{"formula": "bare Ru(0001) versus amorphous Si₃N₄ with surface densities of 4.3 nm⁻² NH₂ and 4.3 nm⁻² NH", "case": "initial uptake of tricarbonyl(2,3-dimethylbutadiene)ruthenium after the inhibitor bis(dimethylamino)dimethylsilane (100 Pa; a layer with a one-molecule gap in each cell wherever it stays), partial pressure of the precursor: 10 Pa", "xc": "transition-state theory on rev-vdW-DF2//r2SCAN+rVV10 (no better than guessing on published processes)", "remark": "this method missed its lab check on sticking probabilities; first steps on ideal surfaces, not a film's selectivity; one patch of a glass that a learned potential made; the slab has a lower form; this approach missed its lab check on selectivity; uptake on Ru(0001) may be too high", "log10 of the uptake rate ratio of Ru(0001) to Si₃N₄ at 150 °C": 17.5, "log10 of the uptake rate ratio of Ru(0001) to Si₃N₄ at 250 °C": 15.0, "log10 of the uptake rate ratio of Ru(0001) to Si₃N₄ at 350 °C": 13.3}